At the vdW-DF-cx level, KHI<sub>2</sub> (space group I4/mcm) shows a formation enthalpy of -1.15 eV/atom. According to PET-MAD-S 1.6 (machine-learned potential), orthorhombic BiScTe$_3$Y$_3$ (space group Amm2) has a formation enthalpy of -1.38 eV/atom. According to SG4, Al substituting for In (site 1 of 2) in CdIn2S2Se2 (space group C2) (1 in 10) has a calculated widest band gap in the vicinity of the Fermi level of 1.311 eV and a calculated energy separation between the highest filled and lowest empty states of 1.311 eV. In experiments on undoped CdIn2S2Se2 (phase not stated), the band gap is 1.95 eV (298 K). According to rev-vdW-DF2, the (0 0 1) facet of TaZr<sub>4</sub>N<sub>4</sub> (space group I4/m) (9.2 Å thick layer) has a mean density of states in a window of roughly ±0.2 eV centred on E<sub>F</sub> of 0.372 states/eV per atom. At the BEEF-vdW level, SnCd<sub>2</sub>Ag<sub>2</sub>Au<sub>4</sub> (space group C2/m) shows a mean density of states in a window of roughly ±0.4 eV centred on E<sub>F</sub> of 0.318 states/eV per atom. According to r2SCAN, In<sub>2</sub>TeS (space group Pmn2<sub>1</sub>) (remark: doubtful: it relaxed to a cell whose proportions differ from the given one's by over 8%) has a Debye characteristic temperature from elastic data of 174.0 K. According to vdW-DF-cx, Pd<sub>3</sub>Ir (space group I4/mmm) has a mean density of states in a window of roughly ±0.2 eV centred on E<sub>F</sub> of 1.679 states/eV per atom and a mean magnitude of the group velocity on the Fermi surface of 2.674 10⁵ m/s. According to PBEsol, a neutral scandium-on-indium antisite defect (Sc<sub>In</sub>) (10-fold site) in In<sub>4</sub>Co<sub>2</sub>Sc<sub>3</sub> (space group P-6) (27-atom supercell) has a mean density of states in a window of roughly ±0.4 eV centred on E<sub>F</sub> of 0.676 states/eV per atom, a net spin magnetisation per cell of 0.001 μB and a largest atomic spin magnetic moment of 0.002 μB. According to PBEsol, Sc4Ag2ZnAl (space group R-3m) has a mean density of states in a window of roughly ±0.4 eV centred on E<sub>F</sub> of 0.960 states/eV per atom. According to PBEsol, rhenium at the tungsten position (Re<sub>W</sub>) in Rh<sub>3</sub>W (space group P6<sub>3</sub>/mmc) (16.7% Re substitution) has a mean density of states in a window of roughly ±0.4 eV centred on E<sub>F</sub> of 0.755 states/eV per atom. At the HSE06 level, carbon at the oxygen position (C<sub>O</sub>) (4-fold site) in HP-clinoenstatite magnesium metasilicate (site fraction 1/24) shows an a-axis length of 9.580 angstrom, a b lattice parameter of 8.876 angstrom, a unit-cell parameter c of 5.012 angstrom, a mean dopant–nearest-neighbour distance of 1.787 angstrom and a relative change in volume per atom of 1.951 %. At the HSEsol level, the (0 0 1) facet of In<sub>6</sub>AuPd<sub>5</sub> (space group P2/m) (7.0 Å thick layer) shows a calculated band-gap energy of 0.00 eV. At the BEEF-vdW level, niobium at the titanium position (Nb<sub>Ti</sub>) (3-fold site) in TiWC<sub>2</sub> (space group P31m) (site fraction 1/9) shows a mean density of states in a window of roughly ±0.4 eV centred on E<sub>F</sub> of 0.466 states/eV per atom. At the r2SCAN level, PbInTa<sub>4</sub>C<sub>2</sub> (space group Amm2) shows a mean density of states in a window of roughly ±0.4 eV centred on E<sub>F</sub> of 0.427 states/eV per atom. At the rVV10 level, WNbS<sub>3</sub>Se (space group P2<sub>1</sub>/m) shows a formation enthalpy of -0.93 eV/atom. At the PBEsol level, W<sub>2</sub>Ta<sub>5</sub> (space group R-3m) shows a mean density of states in a window of roughly ±0.4 eV centred on E<sub>F</sub> of 0.955 states/eV per atom. According to MGGAC, WPtSrO<sub>6</sub> (space group P312) has a calculated widest band gap in the vicinity of the Fermi level of 2.661 eV and a calculated energy separation between the highest filled and lowest empty states of 2.661 eV. At the PET-OMat-S (machine-learned potential) level, Pt<sub>5</sub>Cr (space group Cm) shows a G<sub>VRH</sub> of 60.39 GPa, a Young's modulus (Voigt–Reuss–Hill average) of 164.5 GPa, a frequency of the highest optical mode at Γ in the computed cell of 210.5 1/cm, a Hill-averaged Poisson ratio of 0.362, a longitudinal sound velocity v<sub>l</sub> (polycrystalline) of 3.866 km s⁻¹ and a polycrystalline shear wave velocity of 1.798 km s⁻¹. At the HSE06 level, the (010) surface of In5N2As2Sb (space group Cm) (6.0 Å film) shows a calculated lowest direct bandgap of 1.287 eV. At the PBEsol level, antimony at the tellurium position (Sb<sub>Te</sub>) (next to 2 In, 1 La and 3 Sr) in InLaSr<sub>2</sub>Te<sub>4</sub> (space group P2/m) (site fraction 1/16) shows a ΔE<sub>sub</sub> of 1.49 eV. At the HISS level, a neutral O vacancy in ScNiNO (space group Pmmm) (32-atom cell) shows a calculated widest band gap in the vicinity of the Fermi level of 2.475 eV, a calculated energy separation between the highest filled and lowest empty states of 2.475 eV, a net spin magnetisation per cell of 0.000 μB and a largest atomic spin magnetic moment of 1.701 μB. At the HSE06@PBE level, the (0 1 0) facet of barium disulfide (space group C2/c) (7.0 Å thick layer) shows a VBM depth below vacuum of 4.03 eV. At the RS-DDH level, InAl3N4 (space group R3m) shows a calculated widest band gap in the vicinity of the Fermi level of 2.848 eV and a calculated energy separation between the highest filled and lowest empty states of 2.848 eV. At the PBEsol level, gold at the silver position (Au<sub>Ag</sub>) in silver indium selenide (space group R-3m) (site fraction 1/7) shows an a-axis length of 3.945 angstrom, a unit-cell parameter c of 19.27 angstrom, a mean dopant-site bond length (CN = 6) of 2.747 angstrom and a relative change in volume per atom of -0.063 %.